First-principles data

Compound & Symmetry & System & Functional & Direction-averaged lattice thermal conductivity at 300 K from the phonon BTE with a machine-learning interatomic potential [W m-1 K-1] & Lattice thermal conductivity (LTC) along the highest-LTC direction, MLFF-based BTE, 300 K [W m-1 K-1] & κL along the lowest-κ direction at 300 K (MLIP, BTE) [W m-1 K-1] & κph anisotropy ratio (max/min, 300 K, MLFF + BTE) & Direction-averaged LTC in the isotopically pure limit at 300 K (MLP-based phonon BTE) [W m-1 K-1] & Phonon ⟨Γ/ω⟩ at 300 K (MLIP, BTE) [%] & experiment \\
\hline
MgAl2O4 & Fd-3m & temperature: 300 & Boltzmann equation in PET-MAD, on a structure that the potential relaxed and DFT didn't & 33.51 & 33.51 & 33.51 & 1.00 & 33.98 & 0.79 & thermal conductivity 15.1 W/(m K) (spinel, ceramic) \\